Simulation summary

With RPBE//r2SCAN+rVV10, we obtain for the reaction Sn-O-H* + TiCl4 → Sn-O-TiCl3* + HCl (next cycle's ligand exchange; following O-H* + SnCl4 → O-SnCl3* + HCl and then O-SnCl3* + H2O → O-SnCl2(OH)* + HCl and then O-SnCl2(OH)* + H2O → O-SnCl(OH)2* + HCl and then O-SnCl(OH)2* + H2O → O-Sn(OH)3* + HCl; the grafted Sn is bonded to one O and one OH of the surface) on α-cristobalite SiO2(101) with 4.9 single silanols per nm² (1.63 nm² cell) (remark: not checked against measurements; the starting surface has a lower form) an adsorption energy prior to reaction (negative values indicate binding) of -0.23 eV, a reaction energy with reactants and products at infinite separation of 0.24 eV, a final-state energy with the by-product desorbed, referenced to the isolated reactants (best site found) of 0.19 eV, a ΔE_rxn from separated reactants to products still adsorbed on the surface of 0.19 eV and a volatile by-product desorption energy of 0.05 eV.